molybdenum disilicide [I4/mmm, No. 139], C11b structure, in compression along [110], other stresses relaxed | DFT-r2SCAN | relative volume change at 12% compressive strain: -7.5 % | relative volume change at 14% compressive strain: -8.2 %
carbon [Fd-3m, No. 227], in biaxial tension in (110), equal strains in the plane, free along its normal | DFT-r2SCAN | dilatation (V − V0)/V0 at ε_biaxial = 0.8%: 1.5 % | dilatation (V − V0)/V0 at ε_biaxial = 2%: 3.8 % | dilatation (V − V0)/V0 at ε_biaxial = 4%: 7.8 % | dilatation (V − V0)/V0 at ε_biaxial = 6%: 11.8 % | dilatation (V − V0)/V0 at ε_biaxial = 8%: 16.0 % | dilatation (V − V0)/V0 at ε_biaxial = 10%: 20.2 %
tungsten disilicide [I4/mmm, No. 139], C11b structure, in biaxial tension in (110), equal strains in the plane, free along its normal | DFT-r2SCAN (remark: past the first instability in r2SCAN) | dilatation (V − V0)/V0 at ε_biaxial = 10%: 17.3 % | dilatation (V − V0)/V0 at ε_biaxial = 12%: 20.9 % | dilatation (V − V0)/V0 at ε_biaxial = 14%: 24.4 % | dilatation (V − V0)/V0 at ε_biaxial = 16%: 27.9 % | dilatation (V − V0)/V0 at ε_biaxial = 18%: 31.0 %
aluminum nitride [P6_3mc, No. 186], wurtzite structure, in shear on (11-20) along [0001], other stresses relaxed | DFT-r2SCAN | volumetric strain at a shear strain of 21%: -0.7 % | volumetric strain at a shear strain of 24.5%: -1.1 %
silicon [Fd-3m, No. 227], ordered alloy with Te substituting for 1 of 16 Si atoms, neutral Si15Te cell of symmetry F-43m, in shear on (111) along [11-2], other stresses relaxed | DFT-r2SCAN | volumetric strain at a shear strain of 38.5%: -5.1 % | volumetric strain at a shear strain of 42%: -6.1 % | volumetric strain at a shear strain of 45.5%: -7.2 %
copper [Fm-3m, No. 225], in tension along [111], other stresses relaxed | DFT-r2SCAN (remark: past the first instability in r2SCAN) | dilatation at 22.5% applied strain in tension: 15.2 % | dilatation at 25% applied strain in tension: 17.1 % | dilatation at 27.5% applied strain in tension: 19.1 %
gallium(III) nitride [P6_3mc, No. 186], ordered alloy with In substituting for 1 of 2 Ga atoms, wurtzite structure, neutral GaInN2 cell of symmetry P3m1, In fills whole (0001) planes, in tension along [0001], other stresses relaxed | DFT-r2SCAN | dilatation at 15% applied strain in tension: 10.5 % | dilatation at 16.2% applied strain in tension: 11.8 % | dilatation at 17.5% applied strain in tension: 13.2 %
Rh [Fm-3m], in hydrostatic tension | DFT-r2SCAN (remark: run without spin, though a magnetic state lies lower at the highest stress) | volumetric strain at 0.8% mean normal strain: 2.4 % | volumetric strain at 2% mean normal strain: 6.1 % | volumetric strain at 4% mean normal strain: 12.5 % | volumetric strain at 6% mean normal strain: 19.1 % | volumetric strain at 8% mean normal strain: 26.0 %
cobalt disilicide [Fm-3m, No. 225], fluorite-type structure, under a constant hydrostatic pressure of 4 GPa, in tension along [111], other stresses relaxed, stress and strain counted from the hydrostatic state | DFT-r2SCAN (remark: the structure may change to another form before the highest stress; past the first instability in r2SCAN) | dilatation at 25% applied strain in tension: 11.2 % | dilatation at 27.5% applied strain in tension: 12.4 % | dilatation at 30% applied strain in tension: 13.6 % | dilatation at 32.5% applied strain in tension: 14.6 % | dilatation at 35% applied strain in tension: 15.2 % | dilatation at 37.5% applied strain in tension: 15.1 %
gallium(III) arsenide [F-43m, No. 216], under a constant hydrostatic tension of 2 GPa, in tension along [100], other stresses relaxed, stress and strain counted from the hydrostatic state | DFT-r2SCAN | dilatation at 15% applied strain in tension: 8.8 % | dilatation at 17.5% applied strain in tension: 10.7 % | dilatation at 20% applied strain in tension: 12.7 % | dilatation at 22.5% applied strain in tension: 14.7 % | dilatation at 25% applied strain in tension: 16.6 % | dilatation at 27.5% applied strain in tension: 18.3 %
gallia [C2/m, No. 12], β-gallia-type structure, axes b < c < a, β = 104°, in tension along [100], other stresses relaxed | DFT-r2SCAN | dilatation at 1% applied strain in tension: 0.4 % | dilatation at 2.5% applied strain in tension: 0.9 % | dilatation at 5% applied strain in tension: 2.0 % | dilatation at 7.5% applied strain in tension: 3.1 % | dilatation at 8.8% applied strain in tension: 3.7 % | dilatation at 10% applied strain in tension: 4.5 %
SiC [F-43m], in shear on (111) along [11-2], other stresses relaxed | DFT-r2SCAN | volumetric strain at a shear strain of 21%: -1.1 % | volumetric strain at a shear strain of 24.5%: -1.6 % | volumetric strain at a shear strain of 28%: -2.1 % | volumetric strain at a shear strain of 31.5%: -2.7 % | volumetric strain at a shear strain of 35%: -3.3 % | volumetric strain at a shear strain of 38.5%: -4.0 %
HfO2 [P21/c], baddeleyite structure, axes a < b < c, β = 100°, in compression along [001], other stresses relaxed | DFT-r2SCAN (remark: the structure may change to another form before the highest stress; past the first instability in r2SCAN) | relative volume change at 26% compressive strain: -15.8 % | relative volume change at 27% compressive strain: -15.5 % | relative volume change at 28% compressive strain: -15.3 % | relative volume change at 30% compressive strain: -15.2 %
tungsten [Im-3m, No. 229], in biaxial tension in (110), equal strains in the plane, free along its normal | DFT-r2SCAN | dilatation (V − V0)/V0 at ε_biaxial = 0.8%: 1.0 % | dilatation (V − V0)/V0 at ε_biaxial = 2%: 2.4 % | dilatation (V − V0)/V0 at ε_biaxial = 4%: 4.6 % | dilatation (V − V0)/V0 at ε_biaxial = 6%: 6.8 % | dilatation (V − V0)/V0 at ε_biaxial = 8%: 8.7 %
indium(III) phosphide [F-43m, No. 216], in shear on (001) along [100], other stresses relaxed | DFT-r2SCAN | volumetric strain at a shear strain of 1.4%: 0.0 % | volumetric strain at a shear strain of 3.5%: 0.0 % | volumetric strain at a shear strain of 7%: -0.1 % | volumetric strain at a shear strain of 10.5%: -0.1 % | volumetric strain at a shear strain of 14%: -0.2 % | volumetric strain at a shear strain of 17.5%: -0.3 %
Al2O3 [R-3c], corundum-type structure, in shear on (11-20) along [1-100], other stresses relaxed | DFT-r2SCAN | volumetric strain at a shear strain of 1.4%: 0.0 % | volumetric strain at a shear strain of 3.5%: 0.1 % | volumetric strain at a shear strain of 7%: 0.2 % | volumetric strain at a shear strain of 10.5%: 0.5 % | volumetric strain at a shear strain of 14%: 1.0 %
ruthenium aluminide [Pm-3m, No. 221], under a constant hydrostatic pressure of 8 GPa, in tension along [111], other stresses relaxed, stress and strain counted from the hydrostatic state | DFT-r2SCAN (remark: run without spin, though a magnetic state lies lower at the highest stress; past the first instability in r2SCAN) | dilatation at 30% applied strain in tension: 11.3 %
titanium disilicide [Fddd, No. 70], C54 structure, axes b < a < c, in tension along [110], other stresses relaxed | DFT-r2SCAN | dilatation at 17.5% applied strain in tension: 16.6 %
aluminum [Fm-3m, No. 225], in shear on (110) along [1-10], other stresses relaxed | DFT-r2SCAN | volumetric strain at a shear strain of 1.4%: 0.0 % | volumetric strain at a shear strain of 3.5%: 0.1 % | volumetric strain at a shear strain of 7%: 0.3 % | volumetric strain at a shear strain of 10.5%: 0.7 % | volumetric strain at a shear strain of 14%: 1.1 % | volumetric strain at a shear strain of 17.5%: 1.5 %
Ta [Im-3m], in compression along [111], other stresses relaxed | DFT-r2SCAN (remark: past the first instability in r2SCAN) | relative volume change at 22% compressive strain: -8.7 % | relative volume change at 24% compressive strain: -9.9 % | relative volume change at 26% compressive strain: -11.2 % | relative volume change at 28% compressive strain: -12.5 % | relative volume change at 30% compressive strain: -13.8 %
tantalum mononitride [Fm-3m, No. 225], in tension along [111], other stresses relaxed | DFT-r2SCAN (remark: in r2SCAN the structure is unstable, or nearly so, even before it's strained) | dilatation at 45% applied strain in tension: 21.6 % | dilatation at 47.5% applied strain in tension: 23.5 % | dilatation at 50% applied strain in tension: 25.4 % | dilatation at 52.5% applied strain in tension: 27.2 % | dilatation at 55% applied strain in tension: 29.1 % | dilatation at 57.5% applied strain in tension: 31.0 %
lanthanum(III) oxide [P-3m1, No. 164], A-type structure, in tension along [10-10], other stresses relaxed | DFT-r2SCAN | dilatation at 15% applied strain in tension: 5.7 % | dilatation at 17.5% applied strain in tension: 7.0 % | dilatation at 20% applied strain in tension: 8.1 % | dilatation at 22.5% applied strain in tension: 9.0 % | dilatation at 24% applied strain in tension: 9.1 % | dilatation at 25% applied strain in tension: 9.2 %
titanium mononitride [Fm-3m, No. 225], under a constant hydrostatic pressure of 8 GPa, in tension along [111], other stresses relaxed, stress and strain counted from the hydrostatic state | DFT-r2SCAN | dilatation at 1% applied strain in tension: 0.5 % | dilatation at 2.5% applied strain in tension: 1.2 % | dilatation at 5% applied strain in tension: 2.5 % | dilatation at 7.5% applied strain in tension: 3.8 % | dilatation at 10% applied strain in tension: 5.3 % | dilatation at 12.5% applied strain in tension: 6.8 %
niobium metal [Im-3m, No. 229], in tension along [100], other stresses relaxed | DFT-r2SCAN (remark: past the first instability in r2SCAN) | dilatation at 7.5% applied strain in tension: 2.6 % | dilatation at 10% applied strain in tension: 3.6 % | dilatation at 12.5% applied strain in tension: 4.5 % | dilatation at 15% applied strain in tension: 5.2 % | dilatation at 17.5% applied strain in tension: 6.0 % | dilatation at 18.8% applied strain in tension: 6.1 %